Computed values

Compound	Functional	Remark	Electron barrier from the lower sheet into the upper [eV]
BiOCl on WSeTe	r2SCAN+rVV10 with HSE06 band edges	unreliable, as it has next to no gap	-1.52
ZrSeS on MoTeSe	r2SCAN+rVV10 with HSE06 band edges	-	-0.657
vertical InSe/SnS₂ heterostructure of monolayers	r2SCAN+rVV10 with HSE06 band edges	-	0.838
vertical W₀.₂₅Mo₀.₇₅S₂/MgAl₂S₄ heterostructure of monolayers	r2SCAN+rVV10 with HSE06 band edges	-	-1.13